DFT results

When a Ga2Ag5Ba(010) slab in Immm, #71 (11.3 Å thick film) is calculated with BEEF-vdW, the work function is 3.82 eV. When a SnPd(10-10) slab in P63/mmc, #194 (14.1 Å thick film) is calculated with r2SCAN+rVV10, the work function is 4.34 eV. When an In4CuPd2(10-11) slab in R-3m, #166 (7.3 Å thick film) is calculated with DFT (PBEsol), the work function is 4.14 eV. When a neutral S vacancy (site 6 of 6) in a sheet of Sn3TaS6Se2 (36-site supercell) is calculated with r2SCAN+SOC (remark: doubtful), the work function is 5.24 eV. When a thin (110)-oriented layer of IrFe4 (t_film ≈ 9 Å, surface ∥ parent {310}_cubic, outermost Fe → Mn) is calculated with r2SCAN meta-GGA, the work function is 3.89 eV. We ran r2SCAN+rVV10 on a Cu2V(10-10) slab in P6/mmm, #191 (10.7 Å thick film) and found that its work function is 5.21 eV. We ran HSE06 hybrid DFT on a Rh2Ta(001) slab in I41/amd, #141 (6.0 Å thick film) (remark: doubtful) and found that its work function is 4.71 eV. We ran SG4 on a GaNiHf(10-10) slab in P-62m, #189 (11.8 Å thick film) and found that its work function is 3.94 eV. When an YLa4Mg3(110) slab in P4/mmm, #123 (8.2 Å thick film) is calculated with r2SCAN meta-GGA, the work function is 3.08 eV. When a Ga3Ru2Ca(110) slab in Cmcm, #63 (18.1 Å thick film) is calculated with DFT-LDA, the work function is 3.71 eV. We ran HSE06 hybrid DFT on a B19′ TiNi(100) slab (8.4 Å thick film) and found that its work function is 3.00 eV. We ran DFT-LDA on an AlGaGe(110) slab in F-43m, #216 (6.6 Å thick film) and found that its work function is 4.48 eV. We ran HSE06 hybrid DFT on the (100) surface of ScRu4Sn3 in I4/mmm (9.0 Å film) (remark: doubtful) and found that its work function is 4.52 eV. We ran HSE06+D3(BJ) on a two-dimensional (2D) nanosheet of AgNb2F12 in P-1, #2 (1-layer) and found that its work function is 9.02 eV. When a substitutional O atom in a sheet of phosphorus (site fraction 1/48) is calculated with DFT (PBEsol), the work function is 4.68 eV. When a ZnCoHfSc(110) slab in P4mm, #99 (4.5 Å thick film) is calculated with HSE06 hybrid DFT, the work function is 3.86 eV.